a-InGaZnO<sub>4</sub> at a low density of 5.53 g/cm³, O atom (bonded to 1 In and 3 Zn at 1.99 to 2.15 Å), quenched, defect-free, sample ID 5 by r2SCAN with semicore states (remark: such values missed their lab check; a learned potential made the glass) → ¹⁷O quadrupole coupling constant (C_Q) -2.48 MHz